First-principles data

| crystal | system | functional | remark | O 1s binding energy shift in the initial-state approximation, relative to the O mean in the pristine film [eV] | defect-induced initial-state shift in the O 1s binding energy of the same atom [eV] |
|---|---|---|---|---|---|
| low-density amorphous InGaZnO₄ (4.75 g/cm³) | O atom (bonded to 1 Ga and 3 Zn; 3.38 Å from the defect) at interstitial H (charge -1; as a hydroxyl; nearest metals Ga at 2.3 Å, Zn at 2.4 Å, In at 2.6 Å, Zn at 2.9 Å and In at 3.0 Å) | r2SCAN | not checked against measurements; a learned potential made the glass; metals trap two of the electrons, and in HSE06 such forms are almost never as stable as charge +1; without the cell's charged background, about 0.2 eV higher per unit of positive charge; with the core hole its sign may differ | 0.21 | -0.08 |